Calculated properties

We ran HSE06+D3 on Al2 Cd1 Po1 Te3 (space group P1) and found that its calculated energy gap is 2.31 eV.